Calculations on a Mo2CoNiSi2(11-20) slab (R3m) (5.8 Å film) with r²SCAN+rVV10 yield a surface energy of 2.24 J/m².